Calculated properties

baddeleyite-type hafnium(IV) oxide, zirconium-vacancy pair (Zr$_{Hf}$–V$_{O}$), on the O site with 3 Hf neighbours at a mean 2.08 Å, net spin 0 μB at charge +2 and 1 μB at charge +1; DD-r2SCAN (remark: from an extrapolated curve; such barriers missed their lab check, and real ones can be far lower); classical capture barrier from the configuration-coordinate curves (electron capture at charge +2): 0.45 eV
β-trisilicon tetranitride (P6$_3$/m), hydrogen at an interstitial site (H$_{i}$), net spin 1 μB at charge 0 and 0 μB at charge -1, in a metastable form at charge -1; HSE (remark: one charge is never the lowest (negative U); one vibration describes it poorly; from an extrapolated curve; such barriers missed their lab check, and real ones can be far lower); classical capture barrier from the configuration-coordinate curves (hole capture at charge -1): 0.24 eV
quartz (silicon(IV) oxide) (P3$_2$21), magnesium-tin pair (Mg$_{Si}$–Sn$_{Si}$), net spin 2 μB at charge +2 and 1 μB at charge +1, in a metastable form at charge +1; DD-r2SCAN (remark: it has rearranged away from the named sites; the same atoms are lower as another defect; from an extrapolated curve; such barriers missed their lab check, and real ones can be far lower); classical capture barrier from the configuration-coordinate curves (hole capture at charge +1): 0.05 eV